Computed values

r2SCAN+rVV10 predicts that Ga2Te2S3 (space group C2/m, no. 12) (remark: doubtful: it includes the strain energy of another functional's geometry) has a formation energy of -0.41 eV per atom.
r2SCAN+rVV10 gives Cu substituting for Zn (next to 4 Se) in Zn4SSe3 (space group P-4m2) (1 in 16) (remark: doubtful) a net spin moment of the cell of 0.333 μB and a largest spin moment on one atom of 0.122 μB.
PET-OMat-S (machine-learned potential) gives a Pb_Mo center (site 1 of 4) in TaMo3 (space group P4/mmm, no. 123) (substituted fraction x = 1/24) a substitution energy of 2.74 eV.
GGA-PBEsol gives a neutral B_i center in Zr3InC (space group Pm-3m, no. 221) (40-site supercell) a density of states within about 0.4 eV of the Fermi level of 0.504 states/eV per atom.
PET-OMat-S (machine-learned potential) predicts that Sn substituting for Zr (8-fold site) in Zr3GeO8 (space group I-42m) (1 in 12) has a substitution energy of 6.24 eV.
PET-OMat-S (machine-learned potential) predicts that the Mg5YAg6 (0 0 1) surface (space group P2/m, no. 10) (thickness t = 21.3 Å) has a surface energy of 0.75 J/m².
PBEsol+U gives Pt substituting for Be in BeTe (space group F-43m) (1 in 16) (remark: doubtful: the moment doesn't fit the electron count, so bands are partly filled on this k-mesh) a net spin moment of the cell of 0.885 μB and a largest spin moment on one atom of 0.312 μB.
r²SCAN gives a Te_Se center (next to 2 Mo and 1 Sn) in a sheet of SnMoSe4 (substituted fraction x = 1/24) (remark: doubtful) a work function of 5.47 eV.
r²SCAN gives a neutral Mg-on-Ga antisite (site 2 of 2) in Mg3Ga2GeO8 (space group Cm) (28-atom cell) a net spin moment of the cell of 1 μB and a largest spin moment on one atom of 0.483 μB.
SG4 gives a Cl_Se center (next to 2 Bi, 1 La and 3 Li) in Li2LaBiSe4 (space group P2/m, no. 10) (substituted fraction x = 1/16) (remark: doubtful) a substitution energy of -0.06 eV.
EV93 predicts that the scandium sesquitelluride (11-20) surface (space group R-3, no. 148) (thickness t = 14.1 Å) has a calculated band gap of 0.69 eV.
r2SCAN+D3(BJ) predicts that Ba2BiSb3O8 (space group Cm, no. 8) (remark: doubtful) has a hole mass (harmonic mean over directions) of 1.701 m_e.
SevenNet-l3i5 (machine-learned potential) gives discandium carbide (space group P-3m1, no. 164) a formation energy of -0.48 eV per atom.
SevenNet-0 (machine-learned potential) predicts that Cs2CuMnCl6 (space group I4/mmm, no. 139) has a shear modulus (Hill average) of 8.80 GPa, a Young's modulus (Hill average) of 22.24 GPa, an elastic constant C11 of 23.99 GPa, an elastic constant C12 of 10.84 GPa, an elastic constant C13 of 8.18 GPa and an elastic constant C33 of 41.19 GPa.
r²SCAN gives the Ba2InTe4 (0 0 1) surface (space group P21/m, no. 11) (thickness t = 9.3 Å) a mean distance to the nearest neighbour of 2.970 Å, a distance between the film's outermost nuclei of 7.583 Å and a shortest distance between two atoms of 2.754 Å.
HSE predicts that a (101) thin film of Hf2Ni2Ga (about 12 Å thick, orientation given in the ordered crystal's axes, with cobalt in place of the outermost nickel) has a calculated band gap of 0.00 eV.
vdW-DF3-opt1 predicts that a Cl_F center (site 1 of 2) in a sheet of PdTaF6 (substituted fraction x = 1/24) has a work function of 6.36 eV.
BLYP gives the SrCaAuAl (0 1 0) surface (space group Amm2, no. 38) (thickness t = 4.4 Å) (remark: doubtful: it includes the strain energy of another functional's geometry) a surface energy of 0.55 J/m².
r²SCAN predicts that the NaCrSe2 (11-20) surface (space group R3m, no. 160) (thickness t = 7.4 Å) has a surface energy of 0.73 J/m².
r²SCAN predicts that a neutral v_O center in BaRuSbO6 (space group P312, no. 149) (27-site supercell) has a mean outward shift of the defect site's first shell of neighbours of 0.192 Å and a largest shift of a host atom of 0.246 Å.
HSE predicts that a Zn_Fe center in Mg2Fe3P (space group R-3m, no. 166) (substituted fraction x = 1/12) (remark: not the ground state) has a density of states within about 0.4 eV of the Fermi level of 0.297 states/eV per atom, a spin polarisation near the Fermi level of -17.83 %, a net spin moment of the cell of 30.64 μB and a largest spin moment on one atom of 3.060 μB.
HSE gives BaCu2Sb2Se6 (space group P-1, no. 2) a calculated widest gap near the Fermi level of 1.089 eV and a calculated gap between filled and empty levels of 1.089 eV.
mBEEF gives the (010) surface of HfTiNiSi3 (space group Amm2) (3.7 Å film) a calculated band gap of 0.00 eV.
GGA-PBEsol predicts that the NpOS (1 0 0) surface (space group P4/nmm, no. 129) (thickness t = 7.5 Å) has a mean distance to the nearest neighbour of 2.348 Å, a distance between the film's outermost nuclei of 5.850 Å and a shortest distance between two atoms of 2.102 Å.
r²SCAN predicts that the IrRhNi2Al4 (1 1 0) surface (space group P4/mmm, no. 123) (thickness t = 8.3 Å) has a mean distance to the nearest neighbour of 2.472 Å, a distance between the film's outermost nuclei of 6.458 Å and a shortest distance between two atoms of 2.388 Å.
LDA gives an As_Ga center in niobium gallium carbide MAX phase (space group P63/mmc, no. 194) (substituted fraction x = 1/8) (remark: doubtful: it includes the strain energy of another functional's geometry) a substitution energy of -0.07 eV.
r²SCAN predicts that Al3GaSi2O10 (space group Cm, no. 8) has a mean distance from Al to its 6 nearest neighbours of 1.934 Å and a mean distance from Ga to its 6 nearest neighbours of 2.000 Å.
LDA gives a neutral Ni_i center in BaIrNiAs2 (space group I-4m2, no. 119) (25-site supercell) a density of states within about 0.4 eV of the Fermi level of 0.580 states/eV per atom.
HSE gives the CaZnP (1 1 0) surface (space group C2/m, no. 12) (thickness t = 7.4 Å) a calculated smallest direct gap of 0.302 eV.
GGA-PBEsol predicts that the Sc6Sn2N (1 1 1) surface (space group Fm-3m, no. 225) (thickness t = 5.1 Å) has a density of states within about 0.2 eV of the Fermi level of 1.407 states/eV per atom.
MACE-MPA-0 (machine-learned potential) predicts that WMoC (space group P-3m1, no. 164) has a bulk modulus of 268 GPa.
LDA predicts that U2Pt2In (space group P42/mnm) has a magnetic moment of 0.55 μB per atom.